Mg2Zn6S5Se3 (P3m1), Ga substituting for Zn (site 3 of 6), 1 in 18 | r2SCAN+D3(BJ) (remark: doubtful: the moment doesn't fit the electron count, so bands are partly filled on this k-mesh) | net spin moment of the cell 0.875 μB | largest spin moment on one atom 0.243 μB
orthorhombic ScGaAlN3 (Cmc21, No. 36), neutral Sc_i, cell size N_atoms = 24 | r2SCAN | net spin moment of the cell 1 μB | largest spin moment on one atom 0.060 μB
Ca3N2 (R-3c), Bi substituting for Ca, 1 in 18 | LDA | net spin moment of the cell 1 μB | largest spin moment on one atom 0.186 μB
monoclinic Ga4As3Bi (C2, No. 5), Zn_Ga (next to 2 As and 2 Bi), site fraction 1/24 | CAM-B3LYP | net spin moment of the cell 1 μB | largest spin moment on one atom 0.043 μB